Computed values

PBE+D3(BJ) run on SnNbS2Se2 (space group P3m1, no. 156), P = 4 GPa finished: relative volume change = -6.747 %